We ran HSE06 on r²SCAN geometries on wz-CdSe (P6_3mc) with Ga substituting on 6.25% of the Cd sites, 1.1×10²¹ cm⁻³ (regular array of uncharged dopant atoms, r2SCAN+rVV10-optimized cell of the undoped host, spin-orbit effects omitted) (remark: not checked against measurements; one dopant per cell can't show mixed charge states) and found that its ratio of free-electron concentration to dopant concentration is 1.